Simulation summary

| formula | system | theory | remark | result |
|---|---|---|---|---|
| amorphous gallium-zinc oxide (1:5 Ga:Zn) | O atom (bonded to 4 Zn; 3.58 Å from the defect) at an O vacancy holding one H (charge +1; as H on metal; the missing O was bonded to 2 Ga and 1 Zn; nearest metals Ga at 1.9 Å, Ga at 2.0 Å, Zn at 2.6 Å, Zn at 3.0 Å and Zn at 3.4 Å) | HSE06 on r2SCAN geometries | such values missed their lab check; a learned potential made the glass | quadrupole coupling C_Q of ¹⁷O -1.59 MHz |
| amorphous indium gallium zinc oxide with an atomic ratio of In:Ga:Zn = 1:3:6 | O atom (bonded to 4 Zn; 2.80 Å from the defect) at an O vacancy holding one H (charge +1; as H on metal; the missing O was bonded to 2 Ga and 2 Zn; nearest metals Zn at 1.8 Å, Ga at 1.9 Å, Ga at 2.4 Å, Zn at 2.4 Å and Ga at 3.5 Å) | HSE06 on r2SCAN geometries | such values missed their lab check; a learned potential made the glass; the sign means little, as η is near 1 | quadrupole coupling C_Q of ¹⁷O 1.81 MHz |
| amorphous indium-zinc oxide (5:1 In:Zn) | O atom (bonded to 3 In and 1 Zn; 3.85 Å from the defect) at an O vacancy holding one H (charge +1; as H on metal; the missing O was bonded to 3 In; nearest metals In at 1.9 Å, In at 2.0 Å, In at 2.1 Å, Zn at 3.5 Å and In at 3.5 Å) | LAK on r2SCAN geometries | such values missed their lab check; a learned potential made the glass | quadrupole coupling C_Q of ¹⁷O -2.14 MHz |
| amorphous In-Zn oxide (In:Zn = 2:1) | O atom (neighbours In at 2.13 Å (which has 6 O), In at 2.13 Å (4 O), In at 2.17 Å (5 O), In at 2.39 Å (6 O); 2.36 Å from the defect) at an O vacancy (charge 0; the missing O was bonded to 3 In; nearest metals In at 1.6 Å, In at 2.0 Å, In at 2.1 Å, Zn at 3.6 Å and Zn at 3.6 Å) | DFT (r2SCAN) | such values missed their lab check; a learned potential made the glass | quadrupole coupling C_Q of ¹⁷O 3.28 MHz; field-gradient asymmetry η 0.75 |